## a-HfO2 (6.7 OH/nm²), reaction [C4H9S]* + MoCl5 → Cl* + [C4H9S]MoCl4 at a full inhibitor layer of butanethiol (bound by BuSH + OH* → C4H9S* + H2O; 3.3 per nm²), 1.19 nm² cell, gas at 10 Pa
transition-state theory on r2SCAN+rVV10 results
remark: not checked against measurements; an unconfirmed saddle; one patch of a glass that a learned potential made; with estimated vibrations
Arrhenius parameter Ea for the rate constant from the adsorbed state at 400 °C: 0.49 eV
log10 of the pre-exponential factor for the reaction from the adsorbed state in s⁻¹ at 400 °C: 13.2
log10 of the rate constant from the adsorbed state in s⁻¹ at 400 °C: 9.5
base-10 logarithm of the reactive sticking coefficient, 400 °C: 0.0

## clean molybdenum (110) surface, reaction [C5H7O2]* + Mo(C6H6)2 → [C5H7O2]Mo(C6H6)* + C6H6 at a full inhibitor layer of acetylacetone (enol) (bound by Hacac → C5H7O2* + ½ H2; 3.3 per nm²), 1.54 nm² cell, gas at 10 Pa
transition-state theory on rev-vdW-DF2//r2SCAN+rVV10 results
remark: not checked against measurements; from a constrained structure, not a true saddle; the true top may be higher; with estimated vibrations
Arrhenius parameter Ea for the rate constant from the adsorbed state at 250 °C: 1.39 eV
log10 of the rate constant from the adsorbed state in s⁻¹ at 250 °C: -1.6

## bare TiN(100), reaction C5H4N* + H2 → pyridine + H* at a full inhibitor layer of pyridine (bound by pyridine → C5H4N* + ½ H2; 4.5 per nm²), 1.78 nm² cell, gas at 10 Pa
transition-state theory on optB88-vdW//r2SCAN+rVV10 results
remark: r2SCAN+rVV10 missed its lab check on layers' densities and losses
Arrhenius parameter Ea for the rate constant from the adsorbed state at 250 °C: 0.59 eV
log10 of the rate constant from the adsorbed state in s⁻¹ at 250 °C: 6.5
log kb (base 10, backward reaction, s⁻¹) at 250 °C: 4.8
activation energy from the local Arrhenius slope for gaseous product desorption at 250 °C: 1.18 eV
decadic logarithm of the rate constant for release of the gaseous product from the surface in s⁻¹ at 250 °C: 6.2
base-10 logarithm of the reactive sticking coefficient, 250 °C: -7.9

## a-Al2O3 (7.2 OH/nm²), reaction O-H* + GaCl3 → O-GaCl2* + HCl at a full inhibitor layer of (dimethylamino)trimethylsilane (bound by SiMe3(NMe2) + H* → SiC3H9* + C2H7N; 2.7 per nm²), 1.11 nm² cell, gas at 10 Pa
transition-state theory on optB88-vdW//r2SCAN+rVV10 results
remark: not checked against measurements; one patch of a glass that a learned potential made; the slab has a lower form; with estimated vibrations
Arrhenius parameter Ea for the rate constant from the adsorbed state at 250 °C: 1.19 eV
log10 of the rate constant from the adsorbed state in s⁻¹ at 250 °C: 1.6
log kb (base 10, backward reaction, s⁻¹) at 250 °C: 10.0
base-10 logarithm of the reactive sticking coefficient, 250 °C: -3.9

## bare Ru(0001), reaction [C2H3O2]* + RuCpEt(CO)2 → [C2H3O2]Ru(C5H5)Et(CO)* + CO (RuCpEt(CO)2 = dicarbonyl(cyclopentadienyl)(ethyl)ruthenium) at a full inhibitor layer of acetic acid (bound by AcOH → C2H3O2* + ½ H2; 7.6 per nm²), 1.57 nm² cell, gas at 10 Pa
transition-state theory on r2SCAN+rVV10 results
remark: not checked against measurements; a higher saddle may lie on the way; an unconfirmed saddle; with estimated vibrations
Arrhenius parameter Ea for the rate constant from the adsorbed state at 250 °C: 2.98 eV
log10 of the pre-exponential factor for the reaction from the adsorbed state in s⁻¹ at 250 °C: 11.0
log10 of the rate constant from the adsorbed state in s⁻¹ at 250 °C: -17.7
log kb (base 10, backward reaction, s⁻¹) at 250 °C: 6.9
base-10 logarithm of the reactive sticking coefficient, 250 °C: -32.0

## clean tungsten (110) surface, reaction Ru(dmpd)2 → C14H21Ru* + H* (by C-H scission; Ru(dmpd)2 = bis(2,4-dimethylpentadienyl)ruthenium), 1.13 nm² cell, gas at 10 Pa
transition-state theory on r2SCAN+rVV10 results
remark: this method missed its lab check on sticking probabilities; crowded by its periodic images; the adsorbed molecule has a nearly broken bond
Arrhenius parameter Ea for the rate constant from the adsorbed state at 250 °C: 0.34 eV
log10 of the pre-exponential factor for the reaction from the adsorbed state in s⁻¹ at 250 °C: 12.7
log10 of the rate constant from the adsorbed state in s⁻¹ at 250 °C: 9.5

## a-Si3N4 surface bearing 4.3 NH2 groups and 4.3 NH groups per nm², reaction N-H* + HfCp(NMe2)3 → N-Hf(C5H5)(NMe2)2* + HNMe2 (HfCp(NMe2)3 = (cyclopentadienyl)tris(dimethylamido)hafnium) at a full inhibitor layer of 1,2,4-triazole (bound by triazole + NH2* → C2H2N3* + NH3; 3.4 per nm²), less one molecule per cell,, 1.16 nm² cell, gas at 10 Pa
transition-state theory on HSE06-D3(BJ)//r2SCAN+rVV10 results
remark: not checked against measurements; a lower path may exist; an unconfirmed saddle; its edge-sharing tetrahedra may be unusually reactive; one patch of a glass that a learned potential made; the slab has a lower form; with estimated vibrations
Arrhenius parameter Ea for the rate constant from the adsorbed state at 250 °C: 1.57 eV
log10 of the rate constant from the adsorbed state in s⁻¹ at 250 °C: -5.5
log kb (base 10, backward reaction, s⁻¹) at 250 °C: 11.3
base-10 logarithm of the reactive sticking coefficient, 250 °C: -13.8

## a-SiO2 (4.1 OH/nm²), reaction [C2H3O2]* + Mo(C6H6)2 → [C2H3O2]Mo(C6H6)* + C6H6 at a full inhibitor layer of acetic acid (bound by AcOH + OH* → C2H3O2* + H2O; 3.4 per nm²), less one molecule per cell,, 1.45 nm² cell, gas at 10 Pa
transition-state theory on r2SCAN+rVV10 results
remark: not checked against measurements; from a constrained structure, not a true saddle; one patch of a glass that a learned potential made; the slab has a lower form; with estimated vibrations
Arrhenius parameter Ea for the rate constant from the adsorbed state at 250 °C: 1.71 eV
log10 of the pre-exponential factor for the reaction from the adsorbed state in s⁻¹ at 250 °C: 12.0
log10 of the rate constant from the adsorbed state in s⁻¹ at 250 °C: -4.5

## clean copper (111) surface, reaction Ru(EtCp)2 → C14H17Ru* + H* (by C-H scission; Ru(EtCp)2 = bis(ethylcyclopentadienyl)ruthenium) at a full inhibitor layer of ethanol (bound by EtOH → C2H5O* + ½ H2; 4.7 per nm²), 1.48 nm² cell, gas at 10 Pa
transition-state theory on rev-vdW-DF2//r2SCAN+rVV10 results
remark: not checked against measurements; an unconfirmed saddle; the inhibitors move aside, over an unknown barrier; with estimated vibrations
Arrhenius parameter Ea for the rate constant from the adsorbed state at 250 °C: 1.56 eV
log10 of the rate constant from the adsorbed state in s⁻¹ at 250 °C: -1.2
log kb (base 10, backward reaction, s⁻¹) at 250 °C: 6.7
base-10 logarithm of the reactive sticking coefficient, 250 °C: -15.6